Ba3Sn2S7 (space group P21/c) by r2SCAN+rVV10 and r2SCAN → frequency ω of the strongest infrared-active mode 191 cm^-1, intensity of the strongest IR band 378 km/mol, total IR intensity 3659 km/mol, largest ωLO among the polar modes 416 cm^-1